Computed values

Compound & Case & Theory & Remark & Result \\
\hline
a-SiO$_2$ slab with 4.1 surface OH per nm² & reaction O-[C3H9Si]* + HfCp2Me2 → O-Hf(C5H5)2Me* + [C3H9Si]Me (HfCp2Me2 = bis(cyclopentadienyl)dimethylhafnium) at a full inhibitor layer of (dimethylamino)trimethylsilane (bound by SiMe3(NMe2) + H* → SiC3H9* + C2H7N; 2.8 per nm²), less one molecule per cell,, surface cell area 1.45 nm² & rev-vdW-DF2//r2SCAN+rVV10 & not checked against measurements; an unconfirmed saddle; one patch of a glass that a learned potential made; the slab has a lower form & energy of the transition state with respect to the separated reactants 1.29 eV; barrier height measured from the adsorbed state 2.00 eV \\
Ru(0001) (clean surface) & reaction [C2F3O2]* + Ru(EtCp)2 → EtCp* + [C2F3O2]Ru(EtCp)* (Ru(EtCp)2 = bis(ethylcyclopentadienyl)ruthenium) at a full inhibitor layer of CF3COOH (bound by CF3COOH → C2O2F3* + ½ H2; 6.3 per nm²), surface cell area 1.57 nm² & rev-vdW-DF2//r2SCAN+rVV10 & not checked against measurements; a structure isn't fully relaxed; a surface atom is drawn up, over an unknown barrier; from a constrained structure, not a true saddle; its electronic state is in doubt & energy of the transition state with respect to the separated reactants 9.34 eV; barrier height measured from the adsorbed state 10.07 eV \\
bare Cu(111) & reaction Ru(tmm)(CO)3 → Ru(CO)3* + tmm* (Ru(tmm)(CO)3 = tricarbonyl(trimethylenemethane)ruthenium) at a full inhibitor layer of CF3COOH (bound by CF3COOH → C2O2F3* + ½ H2; 6.1 per nm²), 1.48 nm² cell & optB88-vdW//r2SCAN+rVV10 & not checked against measurements; a surface atom is drawn up, over an unknown barrier; from a constrained structure, not a true saddle & energy of the transition state with respect to the separated reactants 2.67 eV; barrier height measured from the adsorbed state 3.11 eV; change in transition-state energy due to the inhibitor (inhibited − uninhibited, most favorable site on each) 2.77 eV \\
Mo(110) (clean surface) & reaction [C4H9S]* + MoCl5 → Cl* + [C4H9S]MoCl4* at a full inhibitor layer of butanethiol (bound by BuSH → C4H9S* + ½ H2; 5.9 per nm²), surface cell area 1.54 nm² & r2SCAN+rVV10 & not checked against measurements; from a constrained structure, not a true saddle; the top may be a constrained point on the way into the layer & energy of the transition state with respect to the separated reactants 0.87 eV \\
amorphous HfO2 with 6.7 OH per nm² & reaction O-H* + Ru(EtCp)2 → O-Ru(EtCp)* + EtCpH (Ru(EtCp)2 = bis(ethylcyclopentadienyl)ruthenium) at a full inhibitor layer of acetylacetone (enol) (bound by Hacac + OH* → C5H7O2* + H2O; 3.3 per nm²), less one molecule per cell,, 1.19 nm² cell & rev-vdW-DF2//r2SCAN+rVV10 & not checked against measurements; a higher saddle may lie on the way; from a constrained structure, not a true saddle; one patch of a glass that a learned potential made & energy of the transition state with respect to the separated reactants 2.48 eV; change in transition-state energy due to the inhibitor (inhibited − uninhibited, most favorable site on each) 1.66 eV \\
W(110) (clean surface) & reaction HfCp(NMe2)3 → Hf(C5H5)(NMe2)2* + NMe2* (HfCp(NMe2)3 = (cyclopentadienyl)tris(dimethylamido)hafnium) at a full inhibitor layer of butyl(dimethylamino)dimethylsilane (bound by SiMe2(nBu)(NMe2) → SiC8H20N* + ½ H2; 2.0 per nm²), surface cell area 1.48 nm² & rev-vdW-DF2//r2SCAN+rVV10 & not checked against measurements; from a constrained structure, not a true saddle & energy of the transition state with respect to the separated reactants 3.69 eV; barrier height measured from the adsorbed state 4.52 eV; change in transition-state energy due to the inhibitor (inhibited − uninhibited, most favorable site on each) 6.07 eV \\
a-Ta$_2$O$_5$ slab with 4.7 surface OH per nm² & reaction [C4H9S]* + MoO2Cl2 → Cl* + [C4H9S]MoO2Cl at a full inhibitor layer of butanethiol (bound by BuSH + OH* → C4H9S* + H2O; 3.1 per nm²), less one molecule per cell,, surface cell area 1.27 nm² & HSE06-D3(BJ)//r2SCAN+rVV10 & not checked against measurements; one patch of a glass that a learned potential made; the slab has a lower form & energy of the transition state with respect to the separated reactants -0.78 eV; barrier height measured from the adsorbed state 0.34 eV; ΔE$_r$ for forming the adsorbed products from the non-interacting reactants -1.29 eV; net reaction energy with reactants and products at infinite separation 0.05 eV \\
a-Al$_2$O$_3$ slab with 7.2 surface OH per nm² & reaction O-H* + MoO2Cl2 → O-MoO2Cl* + HCl at a full inhibitor layer of hexamethyldisilazane (bound by SiMe3(NHSiMe3) + H* → SiC3H9* + SiC3H11N; 2.7 per nm²), surface cell area 1.11 nm² & r2SCAN+rVV10 & not checked against measurements; from a constrained structure, not a true saddle; one patch of a glass that a learned potential made; the products lie above the transition state; the slab has a lower form & energy of the transition state with respect to the separated reactants -0.12 eV \\
a-TiO$_2$ slab with 4.1 surface OH per nm² & reaction O-H* + MoCl5 → O-MoCl4* + HCl at a full inhibitor layer of acetic acid (bound by AcOH + OH* → C2H3O2* + H2O; 4.1 per nm²), less one molecule per cell,, surface cell area 1.46 nm² & rev-vdW-DF2//r2SCAN+rVV10 & not checked against measurements; from a constrained structure, not a true saddle; one patch of a glass that a learned potential made & energy of the transition state with respect to the separated reactants -0.86 eV; barrier height measured from the adsorbed state 0.17 eV; change in transition-state energy due to the inhibitor (inhibited − uninhibited, most favorable site on each) -0.15 eV \\
amorphous SiBCN with 8% H (modelled as Si28B24N54C8H10) & reaction Si-N + H2 → Si-H + H-N of one molecule with one Si-N bond, at one 1.74 Å bond picked as typical, with the attacked Si bonded to 4 N, and the leaving N to 1 B and 2 Si at angles of 116° and 121° to the bond & r2SCAN+rVV10 & barely checked against measurements; the glass is a bond-switching model; other bonds change too; this glass's gap and easiest reactions may be those of defects; probably about 0.2 eV too low, to judge by coupled cluster on molecules; the attacked bond doesn't fully break & TS energy (relative to the isolated molecule and bare glass) 2.21 eV; activation barrier ΔE‡ referenced to the molecule's most stable precursor state at the bond 1.77 eV \\
NH$_2$/NH-terminated amorphous Si$_3$N$_4$ (4.3 NH$_2$/nm², 4.3 NH/nm²) & reaction Mo(C6H6)2 → Mo(C6H6)* + C6H6 at a full inhibitor layer of acetic acid (bound by AcOH + NH2* → C2H3O2* + NH3; 4.3 per nm²), surface cell area 1.16 nm² & r2SCAN+rVV10 & not checked against measurements; a structure isn't fully relaxed; from a constrained structure, not a true saddle; its edge-sharing tetrahedra may be unusually reactive; one patch of a glass that a learned potential made; the slab has a lower form; the true top may be higher & energy of the transition state with respect to the separated reactants 0.47 eV; change in transition-state energy due to the inhibitor (inhibited − uninhibited, most favorable site on each) -0.79 eV \\
clean TiN(100) & reaction MoCl5 → MoCl5* (between the inhibitors) at a full inhibitor layer of 1-hexyne (bound by BuCCH → C6H9* + ½ H2; 5.6 per nm²), surface cell area 1.78 nm² & rev-vdW-DF2//r2SCAN+rVV10 & not checked against measurements; the inhibitors move aside, over an unknown barrier; the top may be a constrained point on the way into the layer & energy of the transition state with respect to the separated reactants 0.23 eV \\
amorphous Si$_{28}$B$_6$P$_4$O$_{75}$ (BPSG, 3 B : 2 P : 14 Si) & reaction P=O + NH3 → P(NH2)-OH of one molecule with one P=O bond, at one typical double bond, 1.45 Å long, between O bonded to 1 P in all and the attacked P, whose O ligands lie at 1.45, 1.56, 1.56 and 1.58 Å & rev-vdW-DF2 on r2SCAN+rVV10 geometries & barely checked against measurements; the glass is a bond-switching model; probably about 0.2 eV too low, to judge by coupled cluster on molecules & TS energy (relative to the isolated molecule and bare glass) 1.45 eV \\
hydroxylated m-ZrO$_2$(-111) with 4.5 × 10¹⁴ bridging OH/cm² & reaction O-[C4H12NSi]* + Zr(NMe2)4 → O-Zr(NMe2)3* + [C4H12NSi]NMe2* (Zr(NMe2)4 = tetrakis(dimethylamido)zirconium) at a full inhibitor layer of bis(dimethylamino)dimethylsilane (bound by SiMe2(NMe2)2 + H* → SiC4H12N* + C2H7N; 2.3 per nm²), less one molecule per cell,, surface cell area 1.33 nm² & optB88-vdW//r2SCAN+rVV10 & not checked against measurements; an unconfirmed saddle & energy of the transition state with respect to the separated reactants 1.80 eV; barrier height measured from the adsorbed state 3.86 eV \\